Simulation summary

r²SCAN+rVV10 run on N₂H₄ on the fluorinated (001) surface of monoclinic HfO₂ carrying 7.6 bridging F atoms per nm², molecular adsorption, coverage 0.95 nm⁻² (remark: one of several forms of this termination; the surface is metastable, as it has a lower form) finished: shortest N_ads–Hf_surf bond distance = 2.41 Å, shortest hydrogen bond donated by the adsorbate's N-H group, H···F distance = 2.04 Å, maximum adsorption-induced N–H bond length change = 0.007 Å, largest change in d(N–N) from the free to the adsorbed molecule = 0.006 Å
rev-vdW-DF2 run on NHNH on Hf/N-terminated HfN(100) (remark: the program warned about an electronic state) finished: smallest bond length between N of the adsorbate and Hf of the surface = 2.14 Å, intramolecular N–H bond length of the adsorbed species = 1.02 Å, d_N–N of the adsorbed species = 1.40 Å